{"compound": "Ga2GeTe", "space_group": "I-42d", "system": "(102) surface", "method": "DFT-r2SCAN", "E_surf [J/m^2]": 0.63}